First-principles data

compound & space group & system & functional & remark & result \\
\hline
La$_{6}$Co$_{2}$N & No. 12 & (110) slab, thickness t = 3.7 Å & r²SCAN+rVV10+SOC & - & density of states N(E) averaged over approximately E$_{F}$ ± 0.2 eV 1.015 states/eV per atom \\
Pd7CuP2 & I4/mmm & - & BEEF-vdW & doubtful & density of states N(E) averaged over approximately E$_{F}$ ± 0.2 eV 0.504 states/eV per atom \\
La$_{4}$Zn$_{3}$Ga & No. 166 & - & r2SCAN meta-GGA & - & density of states N(E) averaged over approximately E$_{F}$ ± 0.2 eV 1.051 states/eV per atom \\
ditantalum silicide & No. 62 & (100) slab, thickness t = 13.4 Å & DFT (PBEsol) & - & density of states N(E) averaged over approximately E$_{F}$ ± 0.2 eV 0.598 states/eV per atom \\
Sr$_{2}$InSn & No. 225 & - & mBEEF & - & density of states N(E) averaged over approximately E$_{F}$ ± 0.2 eV 0.651 states/eV per atom; average electron speed at the Fermi level 6.603 10⁵ m/s \\
Ba$_{5}$Mg$_{4}$In$_{4}$ & No. 12 & (101) slab, thickness t = 9.4 Å & HSE06 hybrid DFT & doubtful: the cells may differ in a second way, such as a distortion that only some of them made, so their differences needn't come from the stated change & density of states N(E) averaged over approximately E$_{F}$ ± 0.2 eV 0.506 states/eV per atom \\
TaB2 & I41/amd & (100) surface, 6.4 Å film & HISS & - & density of states N(E) averaged over approximately E$_{F}$ ± 0.2 eV 0.105 states/eV per atom \\
Hf$_{4}$TiN$_{5}$ & No. 87 & (100) slab, thickness t = 14.1 Å & DFT (PBEsol) & - & density of states N(E) averaged over approximately E$_{F}$ ± 0.2 eV 0.382 states/eV per atom \\